According to TM, Cs2 Fe4 P1 Sb3 (Amm2) has an electronic DOS in a window of about ±0.4 eV centered on the Fermi energy of 0.679 states/eV per atom, a spin polarization near the Fermi level of -35.39 % and a largest local spin magnetic moment μ_spin of 1.183 Bohr magnetons. At the GGA-PBEsol level, Ba2 Ir2 Si1 Sn1 (P4mm) shows an electronic DOS in a window of about ±0.4 eV centered on the Fermi energy of 0.585 states/eV per atom. According to BEEF-vdW, a Sb atom occupying a Nb lattice site (Sb_{Nb}) in C1 N5 Nb1 Zr5 (P4/mmm) (substituted fraction x = 1/4) has an electronic DOS in a window of about ±0.4 eV centered on the Fermi energy of 0.307 states/eV per atom. At the optB86b-vdW level, H substituting for O in IrO2 (Pa-3) (12.5% H) shows an electronic DOS in a window of about ±0.4 eV centered on the Fermi energy of 0.527 states/eV per atom.